Simulation summary

Mo(111) with one Mo atom 0.7 Å below the surface replaced by Al by rev-vdW-DF2 => signed vertical distance of Al above the clean slab's top atoms -0.65 Å, off-centre displacement of the aluminum atom 0.08 Å, distance between Al and the closest Mo atom 2.72 Å, QTAIM charge of Al 0.72 e, maximum displacement of the host atoms 0.08 Å
Al_Rh substitutional defect 0.5 Å beneath the Si-terminated MnP-type RhSi(011) surface, cell edges b₀ < a₀ < c₀ by rev-vdW-DF2 => signed vertical distance of Al above the clean slab's top atoms -0.23 Å, off-centre displacement of the aluminum atom 0.34 Å, distance between Al and the closest Si atom 2.51 Å, distance between Al and the closest Rh atom 2.67 Å, QTAIM charge of Al 1.56 e, maximum displacement of the host atoms 0.26 Å
substitutional Al at the Ti site 5.1 Å below the Si/Ti-terminated TiSi(210) surface, axes b < c < a by rev-vdW-DF2 => signed vertical distance of Al above the clean slab's top atoms -5.19 Å, off-centre displacement of the aluminum atom 0.12 Å, distance between Al and the closest Si atom 2.50 Å, QTAIM charge of Al 1.67 e, maximum displacement of the host atoms 0.07 Å
Al in place of one Mo atom 2.4 Å below the Si-terminated Mo3Si(110) surface by rev-vdW-DF2 => signed vertical distance of Al above the clean slab's top atoms -2.42 Å, off-centre displacement of the aluminum atom 0.06 Å, distance between Al and the closest Mo atom 2.50 Å, distance between Al and the closest Si atom 2.50 Å, QTAIM charge of Al 1.67 e, maximum displacement of the host atoms 0.10 Å